First-principles data

[rev-vdW-DF2] reaction CH3OH* → CH3* + OH* on Ir(211) precovered with 1.6 (Cp) per nm², slab area 1.82 × 10⁻¹⁴ cm² per cell: C-O distance in the transition state (breaking bond) = 1.85 Å, magnitude of the transition state's imaginary frequency (rigid slab) = 597 cm-1, net Bader charge on the adsorbate in the transition state = -0.12 e, zero-point correction to the forward barrier = -0.12 eV
[rev-vdW-DF2] CCCHCHO* → CHCHCC* + O* on Rh(100): C-O distance in the transition state (breaking bond) = 2.28 Å, magnitude of the transition state's imaginary frequency (rigid slab) = 225 cm-1, net Bader charge on the adsorbate in the transition state = -1.09 e, zero-point correction to the forward barrier = -0.06 eV
[rev-vdW-DF2] surface reaction HCHO_ads → CH2_ads + O_ads on Ru(0001) with 5.9 × 10¹⁴ cm⁻² of preadsorbed Cl, slab area 1.02 × 10⁻¹⁴ cm² per cell: C-O distance in the transition state (breaking bond) = 1.98 Å, magnitude of the transition state's imaginary frequency (rigid slab) = 420 cm-1, net Bader charge on the adsorbate in the transition state = -0.75 e, zero-point correction to the forward barrier = -0.08 eV
[rev-vdW-DF2] dissociation of adsorbed CH3C(O)CHC(CH2)O into adsorbed CH3C(O)CHCCH2 and adsorbed O on the Si-terminated (011) surface of PtSi (b < a < c setting) precovered with 15.8 Si per nm², slab area 1.58 × 10⁻¹⁴ cm² per cell (remark: the surface itself rearranges; the layer rearranges into a higher form than its reference, and a lower one may exist; the search may have missed a lower arrangement of the layer; the barrier may be too low, as DFT didn't follow the whole path): C-O distance in the transition state (breaking bond) = 2.33 Å, magnitude of the transition state's imaginary frequency (rigid slab) = 133 cm-1, net Bader charge on the adsorbate in the transition state = -3.00 e, zero-point correction to the forward barrier = -0.06 eV
[rev-vdW-DF2] splitting of surface-bound CH2OH into surface-bound CH2 and OH on the Si-terminated (210) face of HfSi (b shortest, a longest): C-O distance in the transition state (breaking bond) = 1.93 Å, magnitude of the transition state's imaginary frequency (rigid slab) = 408 cm-1, net Bader charge on the adsorbate in the transition state = -0.79 e, zero-point correction to the forward barrier = -0.11 eV
[rev-vdW-DF2] bond-breaking step COOH* → CO* + OH* on the Al/Cu-terminated (101) slab of θ-CuAl2 (remark: the saddle is mainly another motion than the bond's breaking): C-O distance in the transition state (breaking bond) = 1.41 Å, magnitude of the transition state's imaginary frequency (rigid slab) = 32 cm-1, net Bader charge on the adsorbate in the transition state = -0.80 e, zero-point correction to the forward barrier = -0.05 eV